DFT results

amorphous InGaZnO4, O atom (neighbours Ga at 1.81 Å (which has 4 O), In at 2.16 Å (6 O), In at 2.26 Å (6 O); 3.22 Å from the defect) at an O vacancy with one H 3.5 Å away (charge 0; as H on metal; the missing O was bonded to 1 In, 1 Ga and 2 Zn; the metals nearest to the vacant site are Zn at 1.6 Å, Ga at 2.1 Å, Zn at 2.2 Å, Zn at 2.2 Å and Zn at 3.6 Å) / r2SCAN meta-GGA (remark: not checked against measurements; a learned potential made the glass; this form is never the stable one in HSE06) / ¹⁷O isotropic hfcc -14.4 MHz / oxygen-17 principal hyperfine parameter A of smallest magnitude -3.6 MHz / ¹⁷O HFC tensor principal value of intermediate magnitude -3.9 MHz / largest-magnitude principal value of the ¹⁷O hyperfine tensor -35.8 MHz
amorphous Ga-Zn oxide (Ga:Zn = 5:1), O atom (neighbours Ga at 1.86 Å (which has 4 O), Ga at 1.99 Å (3 O), Ga at 2.15 Å (5 O), Ga at 2.20 Å (5 O); 3.99 Å from the defect) at an O vacancy holding one H (charge 0; as H on metal; the missing O was bonded to 2 Ga and 1 Zn; nearest metals Ga at 1.6 Å, Zn at 2.1 Å, Ga at 2.8 Å, Ga at 3.1 Å and Ga at 3.2 Å) / LAK on r2SCAN geometries (remark: not checked against measurements; a learned potential made the glass; this form is never the stable one in HSE06) / ¹⁷O isotropic hfcc -84.0 MHz / oxygen-17 principal hyperfine parameter A of smallest magnitude -74.0 MHz / ¹⁷O HFC tensor principal value of intermediate magnitude -74.0 MHz / largest-magnitude principal value of the ¹⁷O hyperfine tensor -103 MHz
amorphous indium gallium zinc oxide with an atomic ratio of In:Ga:Zn = 1:3:6, O atom (neighbours Zn at 1.95 Å (which has 4 O), Zn at 2.00 Å (4 O), Zn at 2.11 Å (4 O), In at 2.52 Å (4 O); 4.33 Å from the defect) at an O vacancy holding one H (charge 0; as H on metal; the missing O was bonded to 1 In, 1 Ga and 2 Zn; nearest metals Ga at 1.9 Å, Zn at 2.0 Å, Zn at 2.3 Å, In at 2.8 Å and Ga at 3.6 Å) / HSE06 on r2SCAN geometries (remark: not checked against measurements; a learned potential made the glass; it may ionize in a larger cell; this form is never the stable one in HSE06) / ¹⁷O isotropic hfcc -157 MHz / oxygen-17 principal hyperfine parameter A of smallest magnitude -142 MHz / ¹⁷O HFC tensor principal value of intermediate magnitude -143 MHz / largest-magnitude principal value of the ¹⁷O hyperfine tensor -186 MHz
amorphous In-Ga-Zn oxide (In:Ga:Zn = 5:1:6), O atom (neighbours Ga at 1.92 Å (which has 5 O), Zn at 1.96 Å (4 O), In at 2.09 Å (4 O); 2.94 Å from the defect) at an O vacancy with one H 3.5 Å away (charge 0; as H on metal; the missing O was bonded to 3 In; the metals nearest to the vacant site are In at 2.0 Å, In at 2.3 Å, In at 2.5 Å, In at 2.8 Å and Zn at 3.4 Å) / HSE06 on r2SCAN geometries (remark: not checked against measurements; a learned potential made the glass; it may ionize in a larger cell; this form is never the stable one in HSE06) / ¹⁷O isotropic hfcc -31.1 MHz / oxygen-17 principal hyperfine parameter A of smallest magnitude -21.9 MHz / ¹⁷O HFC tensor principal value of intermediate magnitude -22.4 MHz / largest-magnitude principal value of the ¹⁷O hyperfine tensor -49.0 MHz
amorphous In-Ga-Zn oxide (In:Ga:Zn = 1:1:2), O atom (neighbours Ga at 1.87 Å (which has 4 O), Zn at 1.95 Å (4 O), In at 2.11 Å (3 O); 3.5 Å from the defect) at an O vacancy holding one H (charge 0; as H on metal; the missing O was bonded to 1 In, 1 Ga and 2 Zn; nearest metals In at 1.6 Å, Zn at 2.3 Å, Zn at 2.4 Å, Ga at 2.4 Å and Ga at 3.5 Å) / r2SCAN meta-GGA (remark: not checked against measurements; a learned potential made the glass; this form is never the stable one in HSE06) / ¹⁷O isotropic hfcc -65.9 MHz / oxygen-17 principal hyperfine parameter A of smallest magnitude -52.4 MHz / ¹⁷O HFC tensor principal value of intermediate magnitude -52.8 MHz / largest-magnitude principal value of the ¹⁷O hyperfine tensor -92.4 MHz